Calculated properties

| compound | space group | case | method | remark | result |
|---|---|---|---|---|---|
| gas-phase dissociative electron attachment e⁻ + AlH2(OtBu) → AlH2 + OtBu⁻ | - | - | r2SCAN-D4//ωB97X-D3(BJ) | not checked against measurements | thermodynamic energy threshold E_thr at 0 K 3.03 eV |
| wurtzite GaN | P63mc, #186 | Pt(i) defect, in its lowest form at each charge | DD-r2SCAN | not checked against measurements | minimum principal component of the elastic dipole tensor for q = 0 (positive = expansive) 25.5 eV; intermediate eigenvalue of the elastic dipole tensor in charge state 0 (positive for lattice expansion) 26.3 eV; P_1 in the 0 charge state (elastic dipole principal values ordered P_1 ≥ P_2 ≥ P_3, positive for dilatation of the crystal) 36.4 eV |
| purple gold (AuAl2) | - | (111) top surface, current in that plane and perpendicular to [10-1], single crystal with fully diffuse surfaces | r2SCAN + a Boltzmann size-effect model | not checked against measurements; its bulk resistivity comes from a calculation that missed its lab check | 295 K resistivity of a 5 nm-thick film 17.8 micro-ohm cm; 295 K resistivity of a 10 nm-thick film 11.8 micro-ohm cm; 295 K resistivity of a 20 nm-thick film 8.71 micro-ohm cm |
| CH3OH* + O* → CH3O* + OH* over Ru(0001) at an O precoverage of 11.8 per nm² | - | 1.02 nm² cell | r2SCAN+rVV10//rev-vdW-DF2 | not checked against measurements | reaction energy for separately adsorbed reactants and products 0.01 eV |
| gas-phase reaction Fe(cod)(CO)3 → Fe(CO)3 + cod | - | cod: 1,5-cyclooctadiene | a collision-limit estimate on ωB97M(2)//PBE0-D3(BJ) | not checked against measurements; far from the other functionals | log10 k_∞ (s⁻¹), upper bound, 200 °C -19.8; log10 k_∞ (s⁻¹), upper bound, 300 °C -12.6; log10 k_∞ (s⁻¹), upper bound, 400 °C -7.6 |
| hydroxylated monoclinic ZrO2 (-111) surface with a bridging OH density of 4.5 nm⁻² | - | tetrakis(tert-butoxo)hafnium adsorbed, 1.33 nm² cell | transition-state theory on ωB97M-V//r2SCAN+rVV10 | not checked against measurements; includes a rearrangement of the surface | Arrhenius E_des for intact molecular desorption at 250 °C 2.86 eV; log10 of the rate constant for non-dissociative desorption in s⁻¹ at 150 °C -9.4; log10 of the rate constant for non-dissociative desorption in s⁻¹ at 250 °C -2.9; log10 of the rate constant for non-dissociative desorption in s⁻¹ at 350 °C 1.5; log10 of the rate constant for non-dissociative desorption in s⁻¹ at 450 °C 4.7 |
| acetylacetone (enol) adsorbed on fluorinated monoclinic HfO2(001), with 7.6 bridging F per nm² | - | coverage 0.95 per nm², intact | r2SCAN+rVV10 | one of several forms of this termination; the surface is metastable, as it has a lower form | surface deformation energy 0.33 eV; distortion energy of the adsorbate, E_dist,ads 0.11 eV; interaction energy between the deformed adsorbate and the deformed surface -2.02 eV; nonlocal dispersion contribution to the adsorption energy -0.47 eV |
| Ni(tmeda) adsorbed on Ni-terminated δ-Ni2Si(100) (axes b < a < c) | - | tmeda: tetramethylethylenediamine | rev-vdW-DF2 | - | net Bader charge of the adsorbate 0.17 e; work function shift on adsorption at 1 adsorbate per 1.05 nm² -1.71 eV; wavenumber of the stiffest harmonic adsorbate mode 3051 cm⁻¹ |
| a shorted capacitor of tetragonal (P4mm) BaTiO3 (001) between RuO2-ended SrRuO3(001) electrodes | - | 17 cation planes thick, ending in BaO, cubic perovskite SrRuO3 strained to fit the film, abrupt single-domain model, with Ca in place of all the outermost cations at its top interface, polarized away from the top interface | HSE06 band edges on the r2SCAN+rVV10 line-up | this method missed its lab check; sensitive to spin; a band edge is near the Fermi level in r2SCAN+rVV10, so carriers may spill into the film | n-type Schottky barrier with polarisation pointing away from the interface 1.45 eV; E_C − E_F at the interface that the polarisation points towards 0.69 eV; hole barrier height for polarization directed away from the interface 1.86 eV; p-type Schottky barrier with polarisation pointing towards the interface 2.62 eV |
| α-cristobalite SiO2(101) with a surface NH2 density of 4.9 nm⁻² | - | band of the Si-N stretch of NH2 bonded to Hf and Si (mixed with the motion of the slab's own bonds; 2 modes per cell) at the reacting site after the step N-H* + HfCl4 → N-HfCl3* + HCl, 1.6 nm² cell | PBEsol | one of several forms of this termination; the product may have lower forms | average length of the stretching bonds 1.748 Å |
| gaseous Cu(CNMe) | - | name: (methyl isocyanide)copper | ωB97M-V//ωB97X-D3(BJ) | - | Cu 4s character of the added electron's orbital in the dissociated anion 98 %; RMS radius of the excess-electron orbital in the fragmented anion 2.2 Å |
| Y4Rh9Si5 | R-3m, #166 | r2SCAN structure | PBEsol | - | (ρ₀λ)_a, constant mean free path 30.4 ×10⁻¹⁶ Ω m²; product of bulk resistivity and electron mean free path for current along c, with constant mean free path 11.4 ×10⁻¹⁶ Ω m²; ρλ product (constant mean free path, from the direction-averaged conductivity) 19.5 ×10⁻¹⁶ Ω m² |
| Cu | Fm-3m, #225 | Cl_Cu–P_Cu defect pair, 108-site supercell | PBEsol on rescaled r2SCAN geometries | not checked against measurements; the two sharing one site, which wasn't tried, may be lower; only an order of magnitude, with no vibrational entropy | log10 of the equilibrium association constant K = [XY]/([X][Y]) in dilute solution at 100 °C (pair and free-solute concentrations per host atom) 3.3; log10 of the equilibrium association constant K = [XY]/([X][Y]) in dilute solution at 400 °C (pair and free-solute concentrations per host atom) 2.4 |
| hexagonal La2O3 | - | Cd(La) defect, with the pure elements as reservoirs | HSE06 | a hybrid suits this metal reservoir poorly; not checked against measurements | defect formation energy with E_F halfway between the VBM and CBM 6.34 eV; ground-state defect charge for E_F − E_V = E_g/2 -1 e; ΔE_f(q = +1) with the Fermi energy at the VBM 6.42 eV; ΔE_f(q = -1) with the Fermi energy at the VBM 8.98 eV; ΔE_f(q = -3) with the Fermi energy at the VBM 17.53 eV |
| wurtzite GaN with Sc on 33.3% of the cation sites | - | (0001) film at -1% biaxial strain, one quasi-random Ga32Sc16N48 cell | r2SCAN+rVV10 | - | effective CN of Ga 4.0; average first-shell bond length of Ga 1.952 Å; effective CN of Sc 4.0; average first-shell bond length of Sc 2.068 Å; effective CN of N 3.9; average first-shell bond length of N 1.983 Å |
| gaseous Fe(CO)4 | - | name: tetracarbonyliron | binary-encounter-Bethe (BEB) theory on Hartree-Fock orbitals with an ωB97M-V threshold | not checked against measurements; Hartree-Fock's electronic state may differ from DFT's; a ground state's spin is unsure | maximum of the total ionization cross section σ_ion(E) for electron collisions 12.6 Å²; electron impact energy at maximum σ_ion 104 eV |
| a parallel bilayer of WS2 in AbA BcB stacking | - | at +1% biaxial strain, sites lettered from the bottom, anions in capitals | HSE06 on r2SCAN+rVV10 geometries | not checked against measurements | Γ-point valence band edge referenced to the upper vacuum level -5.694 eV; contribution of layer 1 from the bottom to the valence band maximum 47 %; contribution of layer 2 from the bottom to the valence band maximum 53 %; K-point conduction-band minimum (CBM) measured from the upper-surface vacuum level -4.057 eV; layer 1 contribution to the CBM (layers counted from the bottom) 100 %; layer 2 contribution to the CBM (layers counted from the bottom) 0.00 % |
| In-Ga-O in the amorphous phase (In:Ga at. ratio 3:1) | - | O atom (neighbours Ga at 1.92 Å (which has 5 O), In at 2.11 Å (6 O), In at 2.14 Å (6 O), In at 2.63 Å (6 O); 2.02 Å from the defect) at an O vacancy (charge +1; the missing O was bonded to 3 In and 1 Ga; nearest metals Ga at 1.7 Å, In at 1.9 Å, In at 2.4 Å, In at 3.2 Å and Ga at 3.4 Å) | LAK on r2SCAN geometries | a learned potential made the glass; it may ionize in a larger cell; this form is never the stable one in HSE06 | s-channel spin population in the atom's projector augmented-wave sphere 0.005 electrons; atomic p spin population (PAW sphere) 0.039 electrons |
| splitting of surface-bound CH3CH into surface-bound CH3C and one hydrogen adatom on the (001) face of beta-Mo2N terminated by molybdenum and nitrogen | - | - | optB88-vdW//rev-vdW-DF2 | not checked against measurements | reaction energy for separately adsorbed reactants and products -0.57 eV |
| single Cu adatom on the W_0.75Ti_0.25 top layer of W(110) | - | - | PBEsol | the same calculation in r2SCAN+rVV10 missed its lab check on metal adatoms; the added element's arrangement is assumed | adsorption energy relative to the free atom (negative = bound) -3.950 eV |
| clean α-Al2O3(0001) | - | surface Al atom (bonded to 3 O, and to F of the adsorbate; 0.3 Å above the adsorbate-free surface's top heavy atom) beside intact adsorbed XeF2, coverage 0.73 per nm² | HSE06 ΔSCF on r2SCAN+rVV10 geometries | its lab check passed, but had no case like this; its calibration, in a metal, may not carry over; at best metastable, as a reacted form is lower | Al 2p3/2 BE (vs. E_vac of the adsorbate-free surface, one-point calibration to experiment) 78.48 eV |
| the gas-phase ion-pair formation e⁻ + NbOBr2 → NbBr2⁺ + O⁻ + e⁻ | - | - | CCSD(T)//ωB97X-D3(BJ) | not checked against measurements; some of this molecule's thresholds have a large triples correction | thermodynamic energy threshold E_thr at 0 K 14.05 eV |
| gas-phase dissociative ionization e⁻ + Htfac → CH3C(O)CHC(CF2)OH⁺ + F + 2 e⁻ | - | parent molecule: trifluoroacetylacetone (enol) | B2GP-PLYP-D3(BJ)//ωB97X-D3(BJ) | this method's mean absolute error is over its lab check's limit | thermodynamic energy threshold E_thr at 0 K 12.79 eV |
| (CH3)3CNH2* + O* → CH3C(CH2)(CH3)NH2* + OH* step on the (110) surface of Mo | - | - | harmonic transition-state theory on rev-vdW-DF2 | this method missed its lab check on barriers | lg(k_f/s⁻¹) at 200 °C, site-normalised, unit coverages -2.2; lg(k_f/s⁻¹) at 300 °C, site-normalised, unit coverages 0.3; lg(k_f/s⁻¹) at 400 °C, site-normalised, unit coverages 2.0; log10 of the backward rate constant in site⁻¹ s⁻¹ at 300 °C and unit coverages 5.7 |